compound & space group & case & functional & remark & ⁹¹Zr anisotropic hyperfine coupling constant b (A∥ = a + 2b) [MHz] \\
\hline
m-ZrO2 & - & vacancy–silicon complex (VO–SiZr), charge +1, spin 1/2, on the O site with 3 Zr at a mean 2.09 Å, about C1 symmetry, nucleus: Zr with 6 O at 2.03 to 2.29 Å, with the most spin & HSE06 & hardly checked against measurements for such a metal; this charge is never the stable one; the orbital term is left out, and may be large; the isotropic part lacks core polarization & -16.0 \\
zircon-type ZrSiO4 & - & vacancy–vacancy complex (VSi–VO), charge -1, spin 1/2, about C1 symmetry, nucleus: Zr with 8 O at 1.92 to 2.38 Å, 4.51 Å from the atom with the most spin & PBEsol on HSE06 geometries & this charge is never the stable one; the isotropic part lacks core polarization & -2.00 \\
HfZrO4 & Pc & F on O's site next to Sc on Hf's site, polar orthorhombic phase, Hf and Zr in alternate (001) planes, charge -1, spin 1/2, on the O site with 2 Hf and 1 Zr at a mean 2.11 Å, about C1 symmetry, nucleus: Zr with 7 O at 2.02 to 2.30 Å, 3.52 Å from the atom with the most spin & HSE06 & hardly checked against measurements for such a metal; the orbital term is left out, and may be large; the isotropic part lacks core polarization & 0.54 \\
α-Al2O3 & R-3c, No. 167 & hydrogen–zirconium complex (H(i)–Zr(Al)), charge -2, spin 1, about C3 symmetry, nucleus: Zr with 1 H at 1.78 Å and 6 O at 2.15 to 2.26 Å, part of the defect and with the most spin & HSE06 & hardly checked against measurements for such a metal; the orbital term is left out, and may be large; the isotropic part lacks core polarization & 7.72 \\
monoclinic HfO2 & P21/c & Zr on Hf's site next to interstitial N, charge 0, spin 1/2, about C1 symmetry, nucleus: Zr with 7 O at 2.05 to 2.32 Å and 1 N at 2.73 Å, part of the defect, 2.73 Å from the atom with the most spin & r²SCAN on HSE06 geometries & this charge is never the stable one; the isotropic part lacks core polarization; in a test radical the isotropic part was over 25% off the all-electron value & -0.65 \\
wurtzite AlN & P63mc & Y on Al's site next to Zr on Al's site, charge 0, spin 1/2, about Cs symmetry, nucleus: Zr with 5 N at 2.05 to 2.72 Å, part of the defect and with the most spin & PBEsol on HSE06 geometries & hardly checked against measurements for such a metal; the orbital term is left out, and may be large; the isotropic part lacks core polarization & 14.4 \\
α-quartz SiO2 & - & zirconium–sulfur complex (ZrSi–SO), charge -1, spin 1/2, about C1 symmetry, nucleus: Zr with 3 O at 1.97 to 2.00 Å and 1 S at 2.47 Å, part of the defect and with the most spin & PBEsol on HSE06 geometries & hardly checked against measurements for such a metal; the orbital term is left out, and may be large; the isotropic part lacks core polarization & -12.5 \\